Computed values

DFT-r2SCAN gives a (111) slab of Ir<sub>7</sub>Ru (space group Fm-3m, no. 225) a surface energy of 2.58 J/m2.